Crystal; Symmetry; Theory; Result; experiment
LuAl2B6; Immm; DFT-PBE; bulk modulus K 179 GPa; -
NaCdOF; P4/nmm; DFT-HSE06; calculated energy band gap 1.8 eV; -
ScBC; P-6m2; DFT-r2SCAN; formation energy per atom -0.7 eV/atom; -
MoFe3Si6; P-4c2; DFT-r2SCAN; "density ρ 5.58 g/cc; E_coh 4.87 eV/atom; DOS at the Fermi level 0.36 per eV per atom"; -
LiSi2B; C2221; DFT-r2SCAN; "density ρ 2.34 g/cc; decomposition energy (negative if stable) 78 meV atom⁻¹; E_coh 4.36 eV/atom"; -
nickel thiophosphate; C2/m; r2SCAN+rVV10; mean atomic volume 19 Å³/atom; -
KAgPO4; C2/c; DFT-r2SCAN; net magnetic moment μ 0.0 μB per atom; -
B-type yttrium(III) oxide; -; DFT-HSE06; calculated energy band gap 5.6 eV; Y2O3 (Ia-3): band gap = 5.5 eV